Computed values

sodium rhodium bromide (NaRhBr₄) (space group #12) by r2SCAN+rVV10 → energy above hull 59 meV/atom, cohesive energy 3.06 eV/atom, density 4.78 g/cm³
intermetallic V₆FeRu (space group #65) by DFT-r2SCAN → absorption of a small sphere in water (400 to 700 nm) 9.6 μm²/μm³, absorption of a small sphere in water (700 to 1350 nm) 3.2 μm²/μm³